Computed values

crystal & method & remark & out-of-plane electronic dielectric constant of the film \\
\hline
Fd-3m C(111) on P-6m2 WN(0001) & r2SCAN+rVV10 & this method missed its lab check & 5.93 \\